Simulation summary

crystal & symmetry & observed & method & formation energy from the elements [eV per atom] \\
\hline
monoclinic zinc tungstate & - & formation enthalpy = -1235 kJ/mol (298 K) & r2SCANh & -2.1 \\
Dy$_{2}$MgSn$_{2}$ & P4/mbm & - & DFT-PBE & -0.6 \\